Computed values

[RPBE] B solute atom at the [1-10]-axis Σ3 symmetric tilt CSL boundary on the (112) plane of bcc Mo, areal solute density 1/0.73 nm⁻² (remark: only its sign in r2SCAN was checked against measurements): Rice-Wang change in the work of separation per solute atom (negative if embrittling) (solute left where the cleavage finds it) = -0.35 eV
[r²SCAN] interstitial N at the coincidence interface of C54 TiSi2(001) with Ta-terminated WC-type TaN(0001), 1 solute atom/1.38 nm², supercell matching 7:19 surface cells, rotation θ = 4.2°, ε(TaN) = -1.2%, -1.8%, with a < b < c (remark: this method missed its lab check; an idealized interface, with no sites tried inside the TaN; the host has moments that may be an artifact; the conductor would break within itself first): Rice-Wang change in the work of separation per solute atom (negative if embrittling) (solute on the TiSi2 fracture surface) = -0.17 eV, change in the work of separation per area (solute on the TiSi2 fracture surface) = -0.02 J/m²
[GGA-PBEsol] Mn at the fcc Cu Σ5 (210)[001] symmetric tilt GB, areal solute density 1/0.86 nm⁻² (remark: only its sign in r2SCAN was checked against measurements): Rice-Wang change in the work of separation per solute atom (negative if embrittling) (solute at its most stable site on either fracture surface) = 0.24 eV
[r²SCAN] Mn at the coincidence-site interface joining Mo(001) to TiN(001), interfacial solute density of one atom per 0.79 nm², 8:9 surface cells in coincidence at 45°, TiN side strained by -0.7% and -0.7% (remark: this method missed its lab check; an idealized interface, with no sites tried inside the TiN): Rice-Wang change in the work of separation per solute atom (negative if embrittling) (solute on the Mo fracture surface) = -0.03 eV, change in the work of separation per area (solute on the Mo fracture surface) = -0.01 J/m²
[r²SCAN] interstitial O at the (103)[010] symmetric tilt grain boundary in C11b WSi2, one solute atom per 1.00 nm² (remark: not checked against measurements): Rice-Wang change in the work of separation per solute atom (negative if embrittling) (solute left where the cleavage finds it) = -3.45 eV, change in the work of separation per area (solute left where the cleavage finds it) = -0.56 J/m², free-surface segregation energy from an interstitial site in bulk WSi2 (negative if bound) (solute left where the cleavage finds it) = -5.00 eV
[GGA-PBEsol] Zn at the coincidence interface of Ru(0001) with Al-terminated α-Al2O3(0001), one solute atom per 0.76 nm², matched at 3:1 surface cells, rotated by 30°, Al2O3 strained by -1.6% and -1.6% (remark: the same calculation in r2SCAN missed its lab check; an idealized interface, with no sites tried inside the Al2O3; the cell's two interfaces act on each other across the thin layer): Rice-Wang change in the work of separation per solute atom (negative if embrittling) (solute on the Ru fracture surface) = -0.52 eV
[r²SCAN] Si substituting for Al at the coincidence interface of Al-terminated θ-CuAl2(001) with TiN(001), interfacial solute density of one atom per 0.72 nm², 1:4 surface cells in coincidence at 0°, TiN side strained by 0.3% and 0.3% (remark: this method missed its lab check; an idealized interface, with no sites tried inside the TiN): Rice-Wang change in the work of separation per solute atom (negative if embrittling) (solute on the CuAl2 fracture surface) = -0.20 eV, change in the work of separation per area (solute on the CuAl2 fracture surface) = -0.04 J/m²
[r²SCAN] Zn-doped (10-12)[1-210] symmetric tilt GB in hcp Ru, areal solute density 1/0.69 nm⁻² (remark: only its sign was checked against measurements): Rice-Wang change in the work of separation per solute atom (negative if embrittling) (solute left where the cleavage finds it) = -0.54 eV, change in the work of separation per area (solute left where the cleavage finds it) = -0.13 J/m²
[GGA-PBEsol] Mn in the symmetric tilt Σ3(112)/[1-10] GB of fcc Rh, areal solute density 1/0.71 nm⁻² (remark: only its sign in r2SCAN was checked against measurements): Rice-Wang change in the work of separation per solute atom (negative if embrittling) (solute at its most stable site on either fracture surface) = -0.09 eV
[GGA-PBEsol] H interstitial at the coincidence-site-lattice interface between tetragonal MoSi2(110) and Ti-terminated TiN(111), interfacial solute density of one atom per 0.71 nm², 4:9 surface cells in coincidence at 0.1°, TiN side strained by 0.9% and 0.6% (remark: the same calculation in r2SCAN missed its lab check; an idealized interface, with no sites tried inside the TiN; the conductor would break within itself first): Rice-Wang change in the work of separation per solute atom (negative if embrittling) (solute on the MoSi2 fracture surface) = -0.12 eV
[r²SCAN] interstitial N at the coincidence interface of NiAl(110) with bcc Ta(110), 1 solute per 0.70 nm², 2:3 surface unit cell match, twist angle 0°, Ta strain 0.1% and 0.1% (remark: this method missed its lab check; an idealized interface, with no sites tried inside the Ta; the conductor would break within itself first): Rice-Wang change in the work of separation per solute atom (negative if embrittling) (solute on the Ta fracture surface) = -0.64 eV, change in the work of separation per area (solute on the Ta fracture surface) = -0.15 J/m²
[RPBE] B interstitial at the Σ5 (310)/[001] symmetric tilt GB in CoSi2 (fluorite structure), areal solute density 1/0.89 nm⁻² (remark: not checked against measurements; the host has moments that may be an artifact; the fracture surfaces are metastable): Rice-Wang change in the work of separation per solute atom (negative if embrittling) (solute left where the cleavage finds it) = 0.05 eV
[GGA-PBEsol] Cl in place of Si at the WSi2(110) (tetragonal) / TaN(0001) (WC-type, Ta-terminated) coincidence interface, interfacial solute density of one atom per 0.71 nm², 4:9 surface cells in coincidence at 0.2°, TaN side strained by 3.1% and 2.3% (remark: the same calculation in r2SCAN missed its lab check; an idealized interface, with no sites tried inside the TaN; the conductor would break within itself first): Rice-Wang change in the work of separation per solute atom (negative if embrittling) (solute on the WSi2 fracture surface) = -3.22 eV
[RPBE] interstitial F at the metastable form of the Σ5 (310)[001] symmetric tilt grain boundary in θ-CuAl2, one solute atom per 0.91 nm² (remark: not checked against measurements): Rice-Wang change in the work of separation per solute atom (negative if embrittling) (solute left where the cleavage finds it) = -0.64 eV
[GGA-PBEsol] N at the coincidence interface of Ru(0001) with O-terminated α-quartz SiO2(0001), one solute atom per 0.82 nm², matched at 13:4 surface cells, rotated by 13.9°, SiO2 strained by -0.9% and -0.9% (remark: the same calculation in r2SCAN missed its lab check; an idealized interface, with no sites tried inside the SiO2; the fracture surfaces are metastable; the bare oxygen-rich face may have a lower form): Rice-Wang change in the work of separation per solute atom (negative if embrittling) (solute on the Ru fracture surface) = -1.12 eV
[r²SCAN] H-segregated Ir(111)/Ti(0001) coincidence interface, 1 solute per 1.02 nm², 16:13 surface unit cell match, twist angle 13.9°, Ti strain 2.7% and 2.7% (remark: this method missed its lab check; an idealized interface, with no sites tried inside the Ti; the interface's composition is only metastable; a lower structure may exist; the conductor would break within itself first): Rice-Wang change in the work of separation per solute atom (negative if embrittling) (solute on the Ti fracture surface) = -0.32 eV, change in the work of separation per area (solute on the Ti fracture surface) = -0.05 J/m²
[RPBE] Mn substitution for Si at the (112)[1-10] symmetric tilt GB in C11b-type MoSi2, areal solute density 1/0.82 nm⁻² (remark: not checked against measurements): Rice-Wang change in the work of separation per solute atom (negative if embrittling) (solute at its most stable site on either fracture surface) = 0.21 eV
[RPBE] O at the coherent interface of Ir(111) with Ru(0001), one solute atom per 0.77 nm², matched at 1:1 surface cells, rotated by 0°, Ru strained by 0.5% and 0.5% (remark: the same calculation in r2SCAN missed its lab check; an idealized interface, with no sites tried inside the Ru; the conductor would break within itself first): Rice-Wang change in the work of separation per solute atom (negative if embrittling) (solute on the Ru fracture surface) = -4.09 eV
[RPBE+D4] carbon at the coherent interface between copper (111) and bilayer hexagonal BN, interfacial solute density of one atom per 0.66 nm², 1:1 surface cells in coincidence at 0°, BN side strained by 0.7% and 0.7% (remark: the same calculation in r2SCAN missed its lab check; an idealized interface, with no sites tried inside the BN): Rice-Wang change in the work of separation per solute atom (negative if embrittling) (solute on the Cu fracture surface) = 0.04 eV
[r²SCAN] interfacial Mo at coincident Ru(0001)/3C-SiC(111) (Si-terminated), interfacial solute density of one atom per 0.76 nm², 4:3 surface cells in coincidence at 30°, SiC side strained by 1.4% and 1.4% (remark: this method missed its lab check; an idealized interface, with no sites tried inside the SiC): Rice-Wang change in the work of separation per solute atom (negative if embrittling) (solute on the Ru fracture surface) = 0.09 eV, change in the work of separation per area (solute on the Ru fracture surface) = 0.02 J/m²
[RPBE] boron at the coincidence-lattice interface of iridium (111) with the nitrogen-terminated (111) face of TiN, interfacial solute density of one atom per 1.02 nm², 16:13 surface cells in coincidence at 13.9°, TiN side strained by 0.8% and 0.8% (remark: the same calculation in r2SCAN missed its lab check; an idealized interface, with no sites tried inside the TiN): Rice-Wang change in the work of separation per solute atom (negative if embrittling) (solute on the TiN fracture surface) = -0.76 eV
[r²SCAN] W-segregated Mo(110)/Ru(0001) coincidence interface, 1 solute per 1.05 nm², 15:16 surface unit cell match, twist angle 24.7°, Ru strain 3% and 0.9% (remark: this method missed its lab check; an idealized interface, with no sites tried inside the Ru): Rice-Wang change in the work of separation per solute atom (negative if embrittling) (solute on the Ru fracture surface) = 1.47 eV, change in the work of separation per area (solute on the Ru fracture surface) = 0.22 J/m²
[rev-vdW-DF2] N at the coincidence interface of Cu(111) with two sheets of graphene, one solute atom per 0.66 nm², matched at 12:13 surface cells, rotated by 16.1°, graphene strained by -1.5% and -1.5% (remark: the same calculation in r2SCAN missed its lab check; an idealized interface, with no sites tried inside the graphene): Rice-Wang change in the work of separation per solute atom (negative if embrittling) (solute on the graphene fracture surface) = 3.04 eV
[GGA-PBEsol] Ti at the coincidence interface of Cu(111) with N-terminated wurtzite AlN(000-1), one solute atom per 0.72 nm², matched at 13:9 surface cells, rotated by 13.9°, AlN strained by -2.2% and -2.2% (remark: the same calculation in r2SCAN missed its lab check; an idealized interface, with no sites tried inside the AlN; the fracture surfaces are metastable; the conductor would break within itself first): Rice-Wang change in the work of separation per solute atom (negative if embrittling) (solute on the Cu fracture surface) = 1.69 eV